## tetragonal NiSiF6 (P4/mmm)
DFT (LDA) results
total magnetic moment per atom: 0.15 Bohr magnetons per atom

## tetragonal InMn2NaTe4 (I-42m)
DFT-PBE results
total magnetic moment per atom: 0.00 Bohr magnetons per atom

## orthorhombic AlPtRhFe (Pmmm)
DFT-PBEsol results
total magnetic moment per atom: 0.94 Bohr magnetons per atom

## Sr2RuSnO6 (I4/m), +2.4% uniaxial strain along [100], other dimensions held
DFT-PBE results
remark: not the ground state
total magnetic moment per atom: 0.20 Bohr magnetons per atom

## rhombohedral Sn4AgFe6 (R-3m)
DFT (LDA) results
total magnetic moment per atom: 1.07 Bohr magnetons per atom

## Fe7W (Im-3m)
WC results
total magnetic moment per atom: 1.71 Bohr magnetons per atom

## Na2VWO6 (Pnn2)
PBE+U results
total magnetic moment per atom: 0.10 Bohr magnetons per atom

## MnAu (C2/m)
DFT-PBEsol results
total magnetic moment per atom: 0.00 Bohr magnetons per atom

## monoclinic CoRuSi2 (P2_1)
DFT-PBE results
total magnetic moment per atom: 0.18 Bohr magnetons per atom

## tetragonal MnBaSb2 (I4/mmm), biaxially strained by +1.2% in the (100) plane
DFT (LDA) results
total magnetic moment per atom: 0.00 Bohr magnetons per atom

## cubic Co2Mo (Fd-3m), +1.5% uniaxial deformation along [001]
DFT (LDA) results
total magnetic moment per atom: 0.00 Bohr magnetons per atom

## orthorhombic FeTiH2 (Cmmm)
DFT (r2SCAN) results
total magnetic moment per atom: 0.00 Bohr magnetons per atom

## cubic FeSnSr2O6 (Fm-3m)
DFT (r2SCAN) results
remark: doubtful
total magnetic moment per atom: 0.40 Bohr magnetons per atom

## CrN (I4/mmm), +1% biaxial strain in the (001) plane
DFT-PBEsol results
total magnetic moment per atom: 0.00 Bohr magnetons per atom

## cubic perovskite CrKF3, P = 6 GPa
DFT (LDA) results
total magnetic moment per atom: 0.80 Bohr magnetons per atom

## sigma-Ni2P2O7, +2% biaxial strain parallel to (001), zero out-of-plane strain
HSEsol results
remark: not the ground state
total magnetic moment per atom: 0.36 Bohr magnetons per atom